First-principles data

When Al4 Ca1 in I4/mmm (r2SCAN-optimized geometry) is calculated with HSE06, the product of bulk resistivity and electron mean free path for current along a, with constant mean free path is 15.3 ×10⁻¹⁶ Ω m², the resistivity–mean free path product for transport along c, constant-λ approximation is 40.6 ×10⁻¹⁶ Ω m² and the ρ·λ (constant-MFP model, with ρ taken as 3/Tr σ) is 19.3 ×10⁻¹⁶ Ω m².